Calculated properties

| compound | symmetry | theory | share of the lattice thermal conductivity that is tunnelling between modes at 300 K by the Boltzmann equation in r2SCAN+U [%] | mean width of the phonons, as a share of their frequency, at 300 K by the Boltzmann equation in r2SCAN+U [%] |
|---|---|---|---|---|
| tetragonal copper(II) chromite | I41/amd, No. 141 | Boltzmann equation in r²SCAN+U | 7.34 | 2.49 |